- Sc<sub>3</sub>BPb [R-3m]: DFT-PBEsol calculated gap between filled and empty levels 0.000 eV
- ZrIrPdAl [F-43m], (110) surface, 4.5 Å film: r2SCAN+rVV10 density of states within about 0.2 eV of the Fermi level 0.698 states/eV per atom
- intermetallic Ca<sub>2</sub>Cu<sub>2</sub>Ga [C2/c]: DFT-r2SCAN shortest distance between two atoms 2.531 Å
- intermetallic VIr<sub>6</sub>Rh [P4/mmm], point defect H<sub>i</sub><sup>0</sup>, 32-atom cell, from the pure elements: DFT-r2SCAN formation energy 0.6 eV
- ScRuGa [P-62m], neutral Ga-on-Sc antisite, 27-atom cell: DFT-r2SCAN mean outward shift of the defect site's first shell of neighbours -0.033 Å, largest shift of a host atom 0.086 Å
- Ti3Pd5 [P4/mmm], Re substituting for Ti (next to 9 Pd and 5 Ti), 1 in 12: optB88-vdW density of states within about 0.4 eV of the Fermi level 0.791 states/eV per atom, spin polarisation near the Fermi level -0.90 %, net spin moment of the cell 1.307 μB, largest spin moment on one atom 0.693 μB
- ZrSnTe10 [Amm2]: BEEF-vdW (remark: doubtful: it includes the strain energy of another functional's geometry) energy of mixing from ZrTe5 and SnTe5 in the Cmcm structure 8.394 meV/atom
- Fe7Co [P-6m2]: DFT-HSE06 calculated band gap 0.0 eV
- In2Ga2PAs3 [Pm], Si substituting for As (site 6 of 6), 1 in 12: DFT (LDA) (remark: doubtful: it includes the strain energy of another functional's geometry) substitution energy 1.3 eV
- SrMgC2O6 [R-3]: DFT-HSE06 calculated widest gap near the Fermi level 7.101 eV, calculated gap between filled and empty levels 7.101 eV
- intermetallic YScAgZn [F-43m], point defect Hg<sub>Zn</sub>, 1 in 8: DFT-PBEsol density of states within about 0.4 eV of the Fermi level 0.958 states/eV per atom
- intermetallic Sc<sub>6</sub>NiGa<sub>5</sub> (010) [Cmmm], 20.8 Å film: DFT-r2SCAN calculated band gap 0.0 eV
- titanium molybdenum silicide Ti<sub>3</sub>Mo<sub>2</sub>Si<sub>3</sub> [Amm2], point defect V<sub>Ti</sub><sup>0</sup> (8-fold site), 32-atom cell: DFT-r2SCAN density of states within about 0.4 eV of the Fermi level 0.695 states/eV per atom
- SnGe3O8 [Pmmm], Al substituting for Ge (site 3 of 3), 1 in 9: DFT-r2SCAN (remark: doubtful) net spin moment of the cell 0.336 μB, largest spin moment on one atom 0.051 μB
- intermetallic Ru<sub>2</sub>CoNi<sub>2</sub>Al<sub>5</sub> (110) [P4mm], 8.3 Å film: DFT-HSE06 calculated band gap 0.0 eV
- strontium niobium oxide Sr<sub>3</sub>Nb<sub>4</sub>O<sub>12</sub> [Im-3], point defect V<sub>Nb</sub><sup>0</sup>, 38-atom cell: DFT-HSE06 density of states within about 0.4 eV of the Fermi level 0.178 states/eV per atom
- silver cadmium indium selenide AgCdInSe<sub>3</sub> [Cm], (010) slab, 8.5 Å film: PBEsol+D3(BJ) electron affinity 4.4 eV
- FrVTe2 [C2/c], (001) surface, 5.6 Å film: DFT-HSE06 calculated band gap 1.3 eV
- gallium orthoniobate (010) [P2/c], 5.6 Å film: DFT-HSE06 (remark: doubtful: the cells may differ in a second way, such as a distortion that only some of them made, so their differences needn't come from the stated change) surface energy 0.5 J/m²
- intermetallic Pd<sub>4</sub>CuSn (010) [C2/m], 17.2 Å film: AM05 work function 4.3 eV
- chalcopyrite silver gallium ditelluride, point defect P<sub>Ga</sub>, 1 in 8: DFT-HSE06 (remark: doubtful: it includes the strain energy of another functional's geometry) substitution energy 2.8 eV
- ordered Ga<sub>2.5</sub>Al<sub>0.5</sub>N<sub>2</sub>As [Cm], point defect V<sub>As</sub><sup>0</sup> (next to 2 Al and 2 Ga), 36-atom cell: DFT-r2SCAN (remark: doubtful) net spin moment of the cell 0.333 μB, largest spin moment on one atom 0.020 μB
- Sc3IrRh2Sn3 [P-62m], (10-10) surface, 12.8 Å film: DFT-HSE06 calculated band gap 0.0 eV
- scandium hafnium nitride Sc<sub>4</sub>HfN<sub>5</sub> [Immm], (010) slab, 6.7 Å film: PET-OMAD-S (machine-learned potential) surface energy 1.5 J/m²